Simulation summary

compound; symmetry; case; theory; result
triclinic ordered ZnS₀.₂₅Te₀.₇₅; P1; neutral sulfur vacancy, supercell size: 32 atoms; HISS; "calculated largest eigenvalue gap in the neighborhood of the Fermi level 2.508 eV; calculated electronic gap between occupied and empty levels 2.508 eV"
cubic Ni₆BSn₂; Fm-3m; (111)-oriented surface, film thickness 13.0 Å; DFT-HSE06; calculated band-gap energy 0.0 eV